{"compound": "ordered Mg2PdGe0.5Si0.5", "space_group": "P-6m2, no. 187", "method": "DFT (r2SCAN)", "interband ε2 (3 eV)": 13, "interband ε2 (5 eV)": 6.0}
{"compound": "AuCu7Pd4", "space_group": "P-3m1, no. 164", "method": "DFT (r2SCAN)", "resistivity times mean free path along worst axis [×10⁻¹⁶ Ω m²]": 10.0}
{"compound": "C18H10ClN3O3", "space_group": "P-1, no. 2", "method": "r²SCAN+rVV10", "energy above hull [meV/atom]": 366, "cohesive energy [eV/atom]": 5.37, "density [g/cm³]": 1.58}
{"compound": "Mn6O5F7", "space_group": "Amm2", "method": "r²SCAN+U", "elastic constant (C44) [GPa]": 17.7, "elastic constant (C55) [GPa]": 69.8, "elastic constant (C66) [GPa]": 12.4}
{"compound": "C12H10Na2O6P2", "space_group": "C2/c, no. 15", "method": "r²SCAN+rVV10", "electrons per atom (filled shells, H 1s)": 0.6, "band centre from the valence band top (filled shells, H 1s) [eV]": -5.78, "electrons per atom (filled shells, C 2p)": 2.9, "band centre from the valence band top (filled shells, C 2p) [eV]": -4.32, "electrons per atom (filled shells, P 3p)": 1.3, "band centre from the valence band top (filled shells, P 3p) [eV]": -5.75}
{"compound": "MoVTiO6", "space_group": "P42nm, no. 102", "method": "r²SCAN + SOC", "magnetic anisotropy constant [MJ/m³]": -0.25, "magnetic anisotropy energy [meV per magnetic atom]": -0.074, "spin magnetisation [T]": 0.24}
{"compound": "Sr2PtZn4Ge3", "space_group": "P-4m2", "method": "DFT (r2SCAN)", "reflectance (450 nm) [%]": 57, "reflectance (550 nm) [%]": 49, "reflectance (633 nm) [%]": 50, "reflectance (650 nm) [%]": 48}
{"compound": "InAu8Ag2", "space_group": "C2/m, no. 12", "method": "DFT (r2SCAN)", "mean interband ε2 from 800 to 2500 nm": 41}
{"compound": "Sr2Mg2Ga", "space_group": "C2/c", "method": "DFT (r2SCAN)", "interband ε2 (3 eV)": 6.2, "interband ε2 (5 eV)": 2.7}
{"compound": "Au2AgHf", "space_group": "Pmmn, no. 59", "method": "DFT (r2SCAN)", "electrons per atom (filled shells, Hf 5d)": 3.2, "band centre from the Fermi level (filled shells, Hf 5d) [eV]": -3.03, "electrons per atom (filled shells, Ag 4d)": 9.8, "band centre from the Fermi level (filled shells, Ag 4d) [eV]": -5.22, "electrons per atom (filled shells, Au 5d)": 9.6, "band centre from the Fermi level (filled shells, Au 5d) [eV]": -5.20}
{"compound": "hörnesite (Mg3(AsO4)2·8H2O)", "method": "r²SCAN + SOC", "valence spin splitting [meV]": 0.00, "valence spin splitting coefficient α [eV Å]": 0.00, "conduction spin splitting [meV]": 0.00, "conduction spin splitting coefficient α [eV Å]": 0.00}
{"compound": "NaRuO2", "space_group": "C2/m", "method": "DFT (r2SCAN)", "mean Bader basin volume (Na) [Å³]": 7.4, "mean Bader basin volume (Ru) [Å³]": 12.3, "mean Bader basin volume (O) [Å³]": 11.7}
{"compound": "TaEu2KO6", "space_group": "C2/m, no. 12", "method": "DFT (r2SCAN)", "calculated band gap [eV]": 0.4}
{"compound": "C18H22CuN4O8", "space_group": "P-1, no. 2", "method": "hybrid DFT (HSE06)", "calculated least direct gap [eV]": 3.75}
{"compound": "PtTa2S6", "space_group": "C2/m, no. 12", "method": "r²SCAN+rVV10", "formation energy [eV per atom]": -1.0}
{"compound": "NiTa3B7", "space_group": "Cmcm, no. 63", "method": "DFT (r2SCAN)", "colour CIELAB (L*)": 81, "colour CIELAB (a*)": 0.00, "colour CIELAB (b*)": 2, "colour CIELAB (C*)": 2}